## ThNF in R3̄m, No. 166, S incorporated on the F sublattice (SF)
r2SCAN with HSE06 band edges results
acceptor ionization energy (-/0): 0.04 eV

## CaSnO3 in Pnma, O vacancy, site 8d at 0.2 0.55 0.7, in the growth that favours it most
r2SCAN with HSE06 band edges results
formation energy at the VBM for charge state +2: -3.95 eV
formation energy at the VBM for charge state +1: -1.08 eV
formation energy at the VBM for charge state 0: 1.90 eV
formation energy at the VBM for charge state -1: 6.40 eV
formation energy at the VBM for charge state -2: 11.03 eV

## Y₆WO₁₂ in R3̄, No. 148, W-on-Y antisite (WY)
r2SCAN with HSE06 band edges results
unpaired electron count at charge +3: 0.00
unpaired electron count at charge +2: 1
unpaired electron count at charge +1: 2
unpaired electron count at charge 0: 3

## In₃GaO₆ in Ia3̄, No. 206, O interstitial (Oᵢ)
r2SCAN with HSE06 band edges results
emission bandwidth at room temperature for electron capture by a center of charge +1: 0.58 eV

## Ca5Ag2Ga in I4/mcm, (101) surface, ending in half a plane of Ca over Ca and Ag
r²SCAN results
WF: 2.7 eV

## diamond cubic Si in Fd3̄m, No. 227, Li interstitial (Liᵢ), under the most favorable growth conditions for the defect
r2SCAN with HSE06 band edges results
formation energy at the VBM for charge state +1: -0.21 eV
formation energy at the VBM for charge state 0: 0.91 eV

## BiInS3 in P21/m, (101) surface, ending in S over S and In
r2SCAN+rVV10 results
surface formation energy: 0.4 J m⁻²

## Rb₂LiGaF₆ in R3̄m, No. 166, (0001) surface plane, terminated by a half-occupied layer of Li over Rb, from the bulk band edges
r²SCAN results
electron affinity: -0.1 eV

## Y₁₄ScIn in P4/mmm, No. 123
r²SCAN results
heat of formation: 0.0 eV/atom

## Cd2(SO4)(OH)2 in C2/c, interstitial O, in the growth that favours it most
r2SCAN with HSE06 band edges results
formation energy (E_F = E_g/2): 2.74 eV

## triclinic CaSi₂O₅, Ca interstitial (Caᵢ), under the most favorable growth conditions for the defect
r2SCAN with HSE06 band edges results
remark: further charges may be stable
formation energy at the VBM for charge state +2: -1.39 eV
formation energy at the VBM for charge state +1: 3.42 eV
formation energy at the VBM for charge state 0: 8.57 eV

## CaCu1.5Au0.5Si2 in I4/mmm, random alloy
r²SCAN results
heat of formation: -0.5 eV/atom